In1 Nb1 Sn1 in Cmcm by HSE12s -> D(E) averaged from about 0.2 eV below to about 0.2 eV above E_F 0.253 states/eV per atom
Al2 Cu1 Ni1 in I-4m2 by DFT (PBEsol) (remark: without LO-TO splitting) -> highest Γ-point phonon frequency 404 cm-1
SmYO2Br2 in Imma, +0.5% biaxial strain in the (001) plane by rVV10 -> unit cell dimension a 5.562 angstrom, b 5.590 angstrom, c 16.06 angstrom, calculated density 5.733 g/cm^3, mean NN distance 2.581 angstrom, d_min(Sm–first shell) 2.326 angstrom
Cs2HfBr6 (cesium hafnium bromide) in P-3m1 by hybrid DFT (HSE06) -> computed min. direct gap 4.396 eV